| formula | system | method | remark | result |
|---|---|---|---|---|
| β-silicon nitride | Si_N–Si_N complex, in its lowest form at each charge | DD-r2SCAN | the pair may not be bound; not checked against measurements | (0/2+) CTL above the VBM 1.69 eV; rate of change with pressure of ET − EV for the (+2/0) level 0 meV/GPa; pressure coefficient of the (+2/0) transition level relative to the conduction band, as depth below the CBM 14 meV/GPa |
| B-precovered Ir(211) slab (2.2 B atoms/nm²) with adsorbed Ir(acac)3 | 1.82 nm² cell, acac: acetylacetonate | optB88-vdW//rev-vdW-DF2 | the same calculation in rev-vdW-DF2 missed its lab check on clean surfaces | E_ads (negative if bound) -3.07 eV; adsorption energy penalty vs. the clean surface (positive = weaker binding) 0.25 eV |
| ZrO₂ in the polar orthorhombic Pca2_1 structure with Se substituted on 3.12% of the anion sites | stress-free, Zr32O62Se2 cell, single domain, axis 1 the long one and 3 along the polarization as counted from fluorite | GGA-PBEsol | not checked against measurements | piezoelectric charge coefficient (d33) -3.5 pm/V; piezoelectric charge coefficient (d31) 1.1 pm/V; piezoelectric charge coefficient (d32) -7.3 pm/V; piezoelectric charge coefficient (d15) -3.1 pm/V; piezoelectric charge coefficient (d24) 13.9 pm/V; effective piezoelectric coefficient d33,f of a clamped film along c -5.80 pm/V |
| the reaction RuCl4* → RuCl3* + Cl* on Ru(0001) precovered with 13.8 Al per nm² | 1.02 nm² cell | harmonic transition-state theory on r2SCAN+rVV10//rev-vdW-DF2 | the same calculation in rev-vdW-DF2 missed its lab check on clean surfaces' barriers; may be too fast, as any rise to the separated fragments isn't counted; may be bound too weakly, as this method favours another spin; further bonds break past the saddle | 200 °C forward rate constant, log10(k/s⁻¹) 8.3; 300 °C forward rate constant, log10(k/s⁻¹) 9.1; 400 °C forward rate constant, log10(k/s⁻¹) 9.8; log10 of the reactive sticking coefficient at 300 °C 0.0 |